PBEsol predicts that Ca3TaO6 (C2/m, No. 12) (+1.5% equibiaxial strain in (100)) has a volume of 13.7 A^3/atom.